Calculated properties

amorphous InGaZnO4, Zn atom (bonded to 4 O; 3.81 Å from the defect) at an O vacancy (charge 0; the missing O was bonded to 1 In, 1 Ga and 1 Zn; nearest metals In at 1.6 Å, Ga at 1.7 Å, Zn at 2.2 Å, Zn at 3.0 Å and Ga at 3.6 Å); HSE06 on r2SCAN geometries (remark: such values missed their lab check; a learned potential made the glass); ⁶⁷Zn quadrupole coupling constant (C_Q) 19.6 MHz